Compound, Symmetry, Case, Functional, Remark, Isotropic surface stress f (tensile positive) [N/m]
Pb6S5, C2/m, "(010) surface, ending in half a plane of Pb2S over Pb2S and S", r²SCAN+rVV10, -, 0.1
BaCaCuO3, C2/m, "(001) surface, ending in Ba over O", r2SCAN meta-GGA, "The ionisation energy lies outside the usual range, so it may be wrong", 1.0
LuCoC (001) surface, "P4₂/mmc, tetragonal", "terminated by half a layer of Lu, with CoC beneath", r2SCAN meta-GGA, -, 0.5
LaCuW₂O₈ (101̄) surface, "P1̄, triclinic", "O-terminated, with O beneath", r2SCAN meta-GGA, -, 0.6
VB₃ (010) surface, "C2/m, monoclinic", "VB₃-terminated, with VB₃ beneath", r2SCAN meta-GGA, -, 0.7
Ca3Ru2O7, P2/c, "(100) surface, ending in O over Ca", r2SCAN meta-GGA, -, -0.2
Ca₂Pt₂ZnAl (011) surface, "Ibam, orthorhombic", "Pt-terminated, with Ca beneath", r2SCAN meta-GGA, -, 0.6
FeB-type YPt, Pnma, "(210) surface, ending in Pt over Y", r2SCAN meta-GGA, -, 1.1
CsSeCN, Pnma, "(100) surface, ending in Se over CsC", r²SCAN+rVV10, -, 0.1
omega-phase Ti (0001) surface, -, "terminated by half a layer of Ti, with 2 Ti beneath", r2SCAN meta-GGA, -, 1.2
CaCu4In, F-43m, "(110) surface, ending in half a plane of Cu over CaCu2In", r2SCAN meta-GGA, -, 0.7
YRhB4, Pbam, "(100) surface, ending in B over B and YRhB", r2SCAN meta-GGA, -, 2.3
LaZn₄ (001) surface, "Cmcm, orthorhombic", "terminated by half a layer of Zn, with LaZn₂ beneath", r2SCAN meta-GGA, -, 1.1
beta-Al2TiO5, Cmcm, "(011) surface, ending in O over TiO", r2SCAN meta-GGA, -, 1.9
Ni₃PdSi₄ (010) surface, "Pmm2, orthorhombic", "terminated by half a layer of PdSi, with NiSi beneath", r2SCAN meta-GGA, -, 1.3
Sc₂Ti₂N₃ (201̄) surface, "C2/m, monoclinic", "Sc-terminated, with N beneath", r2SCAN meta-GGA, -, -1.7